Calculated properties

crystal	space group	method	bulk modulus [GPa]
monoclinic MgRuO4 (magnesium ruthenium oxide)	P2/c	MACE-MPA-0 (machine-learned potential)	114
cubic Pd2AgAs (palladium silver arsenide)	Fm-3m	DFT-PBEsol	157
monoclinic CdMgSSe2TeZn2	Pm	PET-MAD-S 1.6+D3(BJ) (machine-learned potential)	55
Pb2GeSiO8	C2/m	DFT-PBEsol	176
tetragonal BBiSi2	I-42d	DFT-PBEsol	89
Y3ZrO	Pm-3m	DFT-PBEsol	81
tetragonal Se3TeY2	P-4m2	SevenNet-0 (machine-learned potential)	79
monoclinic Ge2Mg2N3P	C2	PET-OMAD-S (machine-learned potential)	116